Computed values

amorphous In2O3, O atom (bonded to 3 In at 2.10 to 2.16 Å), defect-free, quenched sample 3
functional: LAK on r²SCAN geometries
remark: such values missed their lab check; a learned potential made the glass
quadrupole coupling C_Q of ¹⁷O: 3.71 MHz